Calculated properties

ordered ScVGe0.5Si0.5 (P4mm, No. 99) by PBEsol+DMFT => largest lasting moment of a d shell in the paramagnet 0.295 μB, largest instantaneous moment of a d shell 1.891 μB
Mn4NbTi3 (Pmmm, No. 47), vanadium-for-titanium substitution (14-fold site), site fraction 1/12 by r²SCAN => lattice constant a 2.984 Å, lattice constant b 4.215 Å, lattice constant c 8.400 Å, mean distance from the doped site to its 14 nearest neighbours 2.724 Å, change in volume per atom -0.656 %
ordered Hf0.25Zr0.25Ti0.5N (P4/mmm, No. 123), molybdenum-for-titanium substitution, site fraction 1/8 by r²SCAN => lattice constant a 3.129 Å, lattice constant c 8.838 Å, mean distance from the doped site to its 6 nearest neighbours 2.282 Å, change in volume per atom 0.184 %
zinc blende AlAs, chlorine-for-arsenic substitution, site fraction 1/27 by rev-vdW-DF2 (remark: doubtful) => substitution energy 1.7 eV
Fe6Ge2P (P-62m, No. 189) by MACE-MPA-0 (machine-learned potential) => lowest optical phonon at the zone centre (negative if imaginary) 58.67 cm⁻¹
W2TaS3Se3 (Cm, No. 8), nanosheet, 2-layer by mBEEF => density of states within about 0.2 eV of the Fermi level 0.343 states/eV per atom
SnPbSe2 (P-1, No. 2), neutral lead-site vacancy (site 1 of 2), 24 atoms per supercell, pure elements as reference by TM (remark: doubtful: it includes the strain energy of another functional's geometry) => formation energy 1.2 eV
PtSbSe(010) surface (Pmn2_1, No. 31), 5.2 Å slab by HSE (remark: doubtful: it includes the strain energy of another functional's geometry) => surface energy 1.2 J/m²
La3CoAl3Si2 (P-62m) by PET-OMat-S (machine-learned potential) => formation energy -0.6 eV per atom
InAgCa2(001) surface (Pmma, No. 51), 10.5 Å slab by r²SCAN => computed band gap 0.0 eV
ordered NaCl0.8Br0.2(110) surface (C2/m, No. 12), 7.6 Å slab by HSE => mean distance to the nearest neighbour 2.644 Å, distance between the film's outermost nuclei 6.952 Å, shortest distance between two atoms 2.551 Å
ordered Cs0.5Rb0.5NaCuP (Pm, No. 6) by GGA-PBEsol (remark: doubtful) => static dielectric constant 13
AgPd2Sr2(100) surface (P4/mbm, No. 127), 14.8 Å slab by WC => density of states within about 0.2 eV of the Fermi level 0.385 states/eV per atom
Pb4Se3Te (Cmmm) by LDA => computed gap between filled and empty levels 0.146 eV
Ruddlesden-Popper Fe2Sr3O6(101) surface, 11.2 Å slab by r²SCAN (remark: not the ground state) => density of states within about 0.2 eV of the Fermi level 0.150 states/eV per atom, spin polarisation near the Fermi level -38.53 %, largest spin moment on one atom 3.782 μB
AlInSe3 (Cmc2_1, No. 36), neutral antisite selenium on the aluminum sublattice, periodic cell with 30 atoms by DD-r2SCANH => computed widest gap near the Fermi level 1.305 eV, computed gap between filled and empty levels 1.305 eV, net spin moment of the cell 1 μB, largest spin moment on one atom 0.353 μB